Computed values

At the r2SCAN level, an O atom (bonded to 2 In and 1 Ga; 3.18 Å from the defect) at interstitial H (charge +1; as a hydroxyl; nearest metals Ga at 2.4 Å, Ga at 2.5 Å, In at 2.7 Å, Ga at 2.8 Å and In at 3.5 Å) in InGaZnO4 in a low-density amorphous state at 5.53 g/cm³ (remark: not checked against measurements; a learned potential made the glass; without the cell's charged background, about 0.2 eV higher per unit of positive charge; with the core hole its sign may differ) shows an initial-state O 1s binding-energy shift (relative to its element's mean in the defect-free film) of 0.20 eV and an initial-state O 1s binding-energy shift (relative to the same atom without the defect) of 0.23 eV.